Crystal	Symmetry	System	Theory	Result
NaRhS2	P-3m1, No. 164	-1% uniaxial strain parallel to [11-20]	r2SCAN+D3(BJ)-ATM	lowest optical phonon at the zone centre (negative if imaginary) 138.5 cm⁻¹; mean electronic relative permittivity 9.609; long-wavelength refractive index (mean over directions) 3.100
GeSn2	P3m1, No. 156	uniaxially strained by +4.5% along [0001], zero transverse strain	SevenNet-0 (machine-learned potential)	lowest optical phonon at the zone centre (negative if imaginary) 19.37 cm⁻¹
Y2PdCuAl4	Amm2, No. 38	-	PET-MAD-S 1.6 (machine-learned potential)	lowest optical phonon at the zone centre (negative if imaginary) 101.1 cm⁻¹
Cu3AgCl4	I-42m	-1.6% biaxial strain in the (001) plane	hybrid DFT (HSE06)	lowest optical phonon at the zone centre (negative if imaginary) 34.17 cm⁻¹
YAlOSe2	P4/nmm	-	DFT (r2SCAN)	lowest optical phonon at the zone centre (negative if imaginary) -144.5 cm⁻¹
Ti2Hf5C7	R3m, No. 160	-	hybrid DFT (HSE06)	lowest optical phonon at the zone centre (negative if imaginary) 43.08 cm⁻¹
FeAlO4	P2_1/c, No. 14	cell parameters taken from RuAlO4	CHGNet 0.3.0 (machine-learned potential)	lowest optical phonon at the zone centre (negative if imaginary) 116.7 cm⁻¹
Mo2W2Se7S	Cm	-	PET-MAD-S 1.6+D3(BJ) (machine-learned potential)	lowest optical phonon at the zone centre (negative if imaginary) 18.75 cm⁻¹
AuI	Cmme, No. 67	-	optB86b-vdW	lowest optical phonon at the zone centre (negative if imaginary) 28.78 cm⁻¹
LaIrPt	Imma, No. 74	-	DFT (r2SCAN)	lowest optical phonon at the zone centre (negative if imaginary) 57.92 cm⁻¹
Cu2SiO4	I-42d, No. 122	biaxial ε∥ = -0.8%, (001) plane	DFT (r2SCAN)	lowest optical phonon at the zone centre (negative if imaginary) 60.17 cm⁻¹
ordered Mg0.5Zn0.5O	Pmc2_1, No. 26	-	r2SCAN+D3(BJ)-ATM	lowest optical phonon at the zone centre (negative if imaginary) 98.66 cm⁻¹; mean electronic relative permittivity 3.382; long-wavelength refractive index (mean over directions) 1.839
PdNiGe	P4/nmm, No. 129	under biaxial strain of +1.5% in the (110) plane, other dimensions fixed	DFT (PBEsol)	lowest optical phonon at the zone centre (negative if imaginary) 92.69 cm⁻¹
MoSi2-type Au2Al	-	uniaxially strained by +1.6% along [110], zero transverse strain	EAM (force field)	lowest optical phonon at the zone centre (negative if imaginary) 88.72 cm⁻¹
CaPdAlSi2	I-4m2, No. 119	under biaxial strain of +3.6% in the (100) plane, other dimensions fixed	DFT (PBEsol)	lowest optical phonon at the zone centre (negative if imaginary) 69.17 cm⁻¹
ordered Ga0.5In0.5As0.5Sb0.5	P3m1, No. 156	-	DFT (r2SCAN)	lowest optical phonon at the zone centre (negative if imaginary) 27.45 cm⁻¹
NaAlSe2	I-42d, No. 122	-	DFT (r2SCAN)	lowest optical phonon at the zone centre (negative if imaginary) 62.40 cm⁻¹; mean electronic relative permittivity 4.303; long-wavelength refractive index (mean over directions) 2.074; birefringence (extraordinary less ordinary index) 0.003
Sn2Sc2Te5	P-3m1, No. 164	-	rVV10	lowest optical phonon at the zone centre (negative if imaginary) 31.92 cm⁻¹
Zr2Ti2PbAs	I4mm, No. 107	cell parameters taken from Zr2Ti2PbSb	MACE-MPA-0 (machine-learned potential)	lowest optical phonon at the zone centre (negative if imaginary) 70.46 cm⁻¹
Ni2CuGa	P4/mmm, No. 123	[110], [001] shear strain component = +2.25%	hybrid DFT (HSE06)	lowest optical phonon at the zone centre (negative if imaginary) 147.2 cm⁻¹
Hf2SnSe4Te2	P3m1, No. 156	-	r2SCAN+D3(BJ)	lowest optical phonon at the zone centre (negative if imaginary) 15.25 cm⁻¹
WMo2S4Te2	Cm, No. 8	+2% uniaxial strain parallel to [010]	rVV10	lowest optical phonon at the zone centre (negative if imaginary) 84.17 cm⁻¹
KYSSe	R3m, No. 160	-	DFT (PBEsol)	lowest optical phonon at the zone centre (negative if imaginary) 103.9 cm⁻¹; mean electronic relative permittivity 5.372; long-wavelength refractive index (mean over directions) 2.318; birefringence (extraordinary less ordinary index) -0.338
CaPtAsN	P4/nmm, No. 129	-	DFT (PBEsol)	lowest optical phonon at the zone centre (negative if imaginary) -60.28 cm⁻¹